Computed values

We ran ωB97M-V/C-PCM//B3LYP-D4 on the aqueous cleavage of the Hf-O bond of Hf(OH)3-OTi(OH)3 (a cluster model of doped or mixed HfO2) by HF with H3O⁺ (3 further explicit waters, etchant at 1 mol/L, its parts already together, a path on which the metal first binds the new group) (remark: this method missed its lab check; includes the metal's uptake of water; the metal may hold too few waters; forms with a further bridge, which can be much lower, were left out) and found that its free energy of the pre-reaction complex with respect to the isolated reactants at 25 °C is -134.5 kJ mol⁻¹, its G_rel of the 1st TS (forming Hf–F bond, 25 °C, zero at separated reactants) is -102.8 kJ mol⁻¹, its relative free energy ΔG of IM1 at 25 °C (bond still intact, new ligand other than water at the metal centre, separated reactants taken as zero) is -194.6 kJ mol⁻¹, its free energy of intermediate 2, with the bond unbroken and a new non-aqua ligand on the metal centre, relative to the isolated reactants at 25 °C is -170.2 kJ mol⁻¹ and its ΔG‡ for Hf-O bond cleavage via TS3 measured from the separated reactants at 25 °C is -113.1 kJ mol⁻¹. We ran harmonic transition-state theory on optB88-vdW//rev-vdW-DF2 on the surface reaction SiH2I2* → SiHI2* + H* on silicon-terminated NiSi2(111) precovered with 7.8 CO/nm² (1.15 nm² surface supercell) (remark: the same calculation in rev-vdW-DF2 missed its lab check on clean surfaces' barriers; the surface itself rearranges; the layer rearranges into a lower form than its reference; the layer has a lower arrangement that the search missed; counts from the reactant's rearranged layer; the top may be too high, as its layer is in a higher form than the reactant's; the layer is metastable) and found that its log10 of the forward rate constant in s⁻¹ at 200 °C is 1.3, its log10 of the forward rate constant in s⁻¹ at 300 °C is 3.2 and its log10 of the forward rate constant in s⁻¹ at 400 °C is 4.6. When an aluminum–nitrogen defect pair (Al_{Sn}–N_{O}) in rutile tin dioxide (No. 136) (charge +4, C1 symmetry, local vibrational mode: the 2nd highest of 6 found about its light atoms, an asymmetric O-N-O stretch) is calculated with r2SCAN (remark: the defect has a further local mode, which wasn't calculated), the fraction of the mode's kinetic energy localized on the defect's N atom is 0.66, the mode kinetic energy fraction on O at 1.27 Å from the defect's N is 0.24, the mode kinetic energy fraction on O at 1.26 Å from the defect's N is 0.08 and the polar angle θ of the displacement relative to c (defect N) is 44 degrees. We ran r2SCAN on a hafnium–tungsten defect pair (Hf_{In}–W_{In}) in monoclinic InGaZnO4 (IGZO) (No. 10) (cations ordered, sites In with 6 O at a mean 2.19 Å and In with 6 O at a mean 2.19 Å, net moment 1 μB at charge +3 and 2 μB at charge +2, taken in its metastable configuration at charge +3) (remark: the pair isn't bound at some charges; from an extrapolated curve; such values missed their lab check) and found that its Franck–Condon shift d_FC in charge state +2, from the geometry of charge state +3 is 0.76 eV and its Huang–Rhys factor on the q = +2 potential energy surface, starting from the q = +3 structure is 19. When an O atom (bonded to 1 Ga and 2 Zn; 3.35 Å from the defect) at interstitial H (charge +1; as a hydroxyl; nearest metals Ga at 2.3 Å, Ga at 2.5 Å, Zn at 2.6 Å, Ga at 2.6 Å and Zn at 3.1 Å) in non-crystalline Ga-Zn oxide of metal composition Ga:Zn = 5:1 is calculated with HSE06 on r2SCAN geometries (remark: such values missed their lab check; a learned potential made the glass), the C_Q (e²qQ/h) of ¹⁷O is 3.42 MHz. When GaAlAs2 (P-4m2) with Mg on 6.25% of the Al sites (6.8×10²⁰ cm⁻³) (ordered alloy, periodic array of neutral dopants, at the undoped r2SCAN lattice, no spin-orbit coupling) is calculated with HSE06 on r2SCAN geometries (remark: not checked against measurements), the ε_v − ε_F is 0.188 eV and the energy difference between the conduction band edge and the Fermi level (E_c − E_F) is 1.957 eV. When an O atom (bonded to 3 In; 3.84 Å from the defect) at interstitial H (charge +1; as a hydroxyl; nearest metals In at 2.6 Å, In at 2.7 Å, In at 2.8 Å, In at 2.9 Å and In at 3.0 Å) in non-crystalline In-Zn oxide of metal composition In:Zn = 5:1 is calculated with r2SCAN (remark: such values missed their lab check; a learned potential made the glass), the C_Q (e²qQ/h) of ¹⁷O is -2.85 MHz and the quadrupole asymmetry parameter η is 0.57. When a regular O atom near the interface of Al2O3 on As-terminated In0.5Ga0.5As(001) (1.5 Å into the amorphous Al2O3 from interface 1, the upper As-terminated (001) face of In0.5Ga0.5As against Al2O3, total charge +1, reaction: H in a bond of the channel → H on the interface's O) is calculated with HSE06 (remark: one path at one site in one model; an end point may not be fully relaxed; the path dips below its start; the reactants have a lower arrangement; not checked against measurements), the ΔE = E_final − E_initial is -0.57 eV. When the loss of one H atom from adsorbed BHCl2 to the Rh(100) surface, leaving BCl2* and H* is calculated with harmonic transition-state theory on rev-vdW-DF2 (remark: this method missed its lab check on barriers; the saddle is mainly another motion than the bond's breaking; further bonds break past the saddle), the log10 of the forward rate constant in s⁻¹ at 200 °C is 12.7, the log10 of the forward rate constant in s⁻¹ at 300 °C is 12.7, the log10 of the forward rate constant in s⁻¹ at 400 °C is 12.7, the log10 of the reverse rate coefficient in s⁻¹ per surface site at 300 °C, for unit coverages of the reacting species is 9.7 and the log10 of the fraction of gas-phase collisions with the surface that lead to reaction at 300 °C is 0.0. When hydrogen transfer from cyclo[C(CH2)CCHCHCH]* to the Al-terminated D0_23-ZrAl3(110) surface, giving cyclo[C(CH2)CCCHCH]* + H* is calculated with rev-vdW-DF2 (remark: not checked against measurements), the reaction energy at infinite separation of the adsorbed species is -0.23 eV. When gaseous NbBrCl4 is calculated with ωB97X-D3(BJ), the dipole moment is 0.22 D. We ran r2SCAN on a single Cl atom inserted into amorphous Ru72B28 (in one cell, at the highest saddle of the easiest endless path, with nearby atoms B 1.82, Ru 2.24, Ru 2.25, Ru 2.30, Ru 2.51, Ru 2.76, Ru 2.79, Ru 2.87 Å away) (remark: a learned potential made the glass; no mode is imaginary here, as the unstable one also moves the host) and found that its lowest of the three Cl vibrational frequencies with host atoms fixed is 240 1/cm, its Cl local vibrational mode (LVM) frequency (middle of three, fixed host) is 278 1/cm and its Cl vibrational frequency (frozen host, highest of three modes) is 393 1/cm. We ran RPBE//r2SCAN+rVV10 on the etch reaction NiF2(s) + 2 HI(g) → NiI2(g) + 2 HF(g) of solid NiF2 (P42/mnm) (remark: only r2SCAN+rVV10 has a lab check's verdict) and found that its overall reaction energy per atom removed is -0.12 eV. When gaseous Ga(OH)(Me-amd)2 (name: bis(N,N'-dimethylacetamidinato)(hydroxo)gallium) is calculated with binary-encounter-Bethe (BEB) theory on G0W0 levels//ωB97X-D3(BJ) (remark: not checked against measurements), the electron-impact total ionization cross section (TICS) at 8 eV is 0.0778 Å², the electron-impact total ionization cross section (TICS) at 10 eV is 0.897 Å², the electron-impact total ionization cross section (TICS) at 12 eV is 2.43 Å², the electron-impact total ionization cross section (TICS) at 15 eV is 5.78 Å², the electron-impact total ionization cross section (TICS) at 20 eV is 13.6 Å² and the electron-impact total ionization cross section (TICS) at 30 eV is 25.0 Å². When a Si atom (bonded to 3 Si at 2.36 to 2.60 Å and 1 Ge at 2.41 Å; 2.1 Å from the defect's centre; 0.5 Å into the Si from the interface) at a Ge vacancy (charge -2; 0.7 Å into the Si0.5Ge0.5 from the interface) in a stack of pseudomorphic Si0.5Ge0.5 on Si(001) is calculated with HSE06 (remark: one small model of the interface), the IAO atomic charge of silicon in the electronic ground state is -0.06 e. When an O atom (neighbours Zn at 1.96 Å (which has 3 O), Zn at 2.00 Å (4 O), In at 2.16 Å (5 O), In at 2.20 Å (4 O); 2.58 Å from the defect) at an O vacancy (charge 0; the missing O was bonded to 2 In and 1 Zn; nearest metals In at 1.8 Å, Zn at 2.0 Å, In at 2.1 Å, In at 3.5 Å and Ga at 3.5 Å) in a-In–Ga–Zn–O with cation ratio In:Ga:Zn = 4:2:3 (broadened by 1 eV, energy scale aligned to the experimental peak of ZnO) is calculated with LAK with a full core hole on r2SCAN geometries (remark: not checked against measurements; a learned potential made the glass), the peak absorption cross section at the oxygen K edge (1st peak out of 3) is 0.77 Mb, the O K-edge XANES peak height (absolute cross section, 2nd of 3 peaks) is 0.85 Mb and the O K-edge XANES peak cross-section (peak 3 of 3) is 0.49 Mb.